Calculated properties

Within r2SCAN+rVV10 with HSE06 band edges, P42/nmc ZrO2(100) on Fm-3m PbSe(110) is found to have a valence-band edge of the film above that of the substrate of -3.15 eV and a conduction-band edge of the film above that of the substrate of 2.23 eV.

Within r2SCAN+rVV10, F-43m GaSb(110) on Fd-3m C(110) is found to have a minimum interfacial distance of 1.98 Å.

SrHCl(001) (P4/nmm)/TiO2(100) (P42/mnm), coincidence cell 2 was studied in r2SCAN+rVV10 with HSE06 band edges, where its valence-band edge of the film above that of the substrate equals 1.40 eV and its conduction-band edge of the film above that of the substrate equals 3.06 eV.

Within r2SCAN+rVV10, I4/mmm Sr2TiO4(001) on Pa-3 RuTe2(100) is found to have a work of separation W_sep of 0.413 J m⁻², a minimum interfacial distance of 3.17 Å and a dipole-induced potential shift at the interface of -0.861 eV.

Ir3Si4(100) (Pnma) with a Cr2AlC(0001) (P63/mmc) overlayer was studied in r2SCAN+rVV10, where its work of separation W_sep equals 4.29 J m⁻², its minimum interfacial distance equals 2.21 Å and its contact potential difference equals -0.170 eV.

P-4m2 InGaSb2(100) [zincblende (110)] on Cmce BaSiN2(010) was studied in r2SCAN+rVV10, where its work of separation W_sep equals 0.358 J m⁻², its minimum interfacial distance equals 3.57 Å and its dipole-induced potential shift at the interface equals 1.97 eV.

Within r2SCAN+rVV10 with HSE06 band edges, CdS(110) (F-43m)/Ba4Ta2O9(10-10) (P63/m) is found to have a valence-band edge of the film above that of the substrate of -0.117 eV and a conduction-band edge of the film above that of the substrate of -3.61 eV.

Within r2SCAN+rVV10 with HSE06 band edges, CuAlSe2(110) (I-42d)/K2O(110) (Fm-3m) is found to have a valence-band edge of the film above that of the substrate of 0.421 eV and a conduction-band edge of the film above that of the substrate of -0.485 eV.

Within r2SCAN+rVV10, InGaO3(0001) (P63/mmc) with a CrGeTe3(0001) (R-3) overlayer is found to have a work of separation W_sep of 0.279 J m⁻², a minimum interfacial distance of 3.32 Å and a dipole-induced potential shift at the interface of -0.237 eV.

the GaSb/Zn0.3125Cd0.6875Se0.9375Te0.0625 interface on a (110) InAs substrate was studied in HSE06+SOC (remark: this method failed a lab check: barrier for electrons), where its conduction-band edge of the second layer above that of the first layer equals -0.640 eV.

P42/mnm TaO2(110) on I41/amd ZrSiO4(110) was studied in r2SCAN+rVV10 (remark: this method failed a lab check: work of separation), where its work of separation W_sep equals 1.09 J m⁻².

Within r²SCAN, the (001) surface of Hf4GaC2 (Cmcm) is found to have a surface energy per unit area of 2.17 J m⁻².

the AlF3(01−12)/Zn(0001) interface was studied in r2SCAN+rVV10 (remark: this method failed a lab check: a work of adhesion's change between two substrates), where its contact angle equals 124 degrees.

Within r2SCAN+rVV10 with HSE06 band edges, InP(111)B (F-43m)/PbBr2(001) (Pnma) is found to have a valence-band edge of the film above that of the substrate of 2.29 eV and a conduction-band edge of the film above that of the substrate of 0.160 eV.

GaAs(110) (F-43m) with a FeAs2(010) (Pnnm) overlayer was studied in r2SCAN+rVV10, where its work of separation W_sep equals 0.817 J m⁻², its minimum interfacial distance equals 2.43 Å and its dipole-induced potential shift at the interface equals 0.496 eV.

Within r²SCAN, ThGe2 (Cmcm) is found to have a magnetization M of 0.00 μB per atom.